First-principles data

Task: estimate the DFT (PBEsol) result for Au6In2Bi [No. 12].
Answer: electronic DOS in a window of about ±0.2 eV centered on the Fermi energy 0.359 states/eV per atom

Task: estimate the r2SCAN meta-GGA result for Au3Cd [No. 139] ([110] axis strained by +2%, remaining dimensions unchanged).
Answer: electronic DOS in a window of about ±0.2 eV centered on the Fermi energy 0.279 states/eV per atom, avg. Fermi velocity vF 13.86 10⁵ m/s, E_strain 3.283 meV/atom and uniaxial normal stress (compression negative) 2.894 GPa

Q: What does LAK give for WAu3 [No. 59] (-0.75% uniaxial deformation along [010])?
A: The electronic DOS in a window of about ±0.2 eV centered on the Fermi energy is 1.014 states/eV per atom.

Q: What does HSE06 hybrid DFT give for USn [No. 166] (remark: doubtful: it relaxed to a cell whose proportions differ from the given one's by over 8%)?
A: The electronic DOS in a window of about ±0.2 eV centered on the Fermi energy is 0.581 states/eV per atom, the degree of spin polarisation around EF is 0.49 % and the maximum local spin moment is 2.054 μ_B.

Task: estimate the DFT (PBEsol) result for Ti4VIn3 [No. 139] (+1% uniaxial deformation along [100]).
Answer: electronic DOS in a window of about ±0.2 eV centered on the Fermi energy 0.625 states/eV per atom, E_strain 0.537 meV/atom and uniaxial normal stress (compression negative) 0.968 GPa

Task: estimate the HSE06 hybrid DFT result for BaMgAg [P4/nmm].
Answer: electronic DOS in a window of about ±0.2 eV centered on the Fermi energy 0.621 states/eV per atom

Q: What does DFT (PBEsol) give for VMoNi8 [No. 83] (+0.8% uniaxial deformation along [100])?
A: The electronic DOS in a window of about ±0.2 eV centered on the Fermi energy is 1.175 states/eV per atom, the E_strain is 0.372 meV/atom and the uniaxial normal stress (compression negative) is 1.520 GPa.

Task: estimate the DFT (PBEsol) result for AlB2-type molybdenum diboride (-1% uniaxial deformation along [1-100]).
Answer: electronic DOS in a window of about ±0.2 eV centered on the Fermi energy 0.480 states/eV per atom, avg. Fermi velocity vF 6.589 10⁵ m/s, E_strain 1.389 meV/atom and uniaxial normal stress (compression negative) -5.019 GPa